First-principles data

* rhombohedral AsB4PSb2 (space group R3m), +0.5% uniaxial strain along [11-20]: r2SCAN volume 15.4 Å³ per atom
* tetragonal La2O5S2Zr2 (space group I4/mmm), at 6 GPa: r2SCAN (remark: without LO-TO splitting) highest zone-center phonon frequency 881 cm⁻¹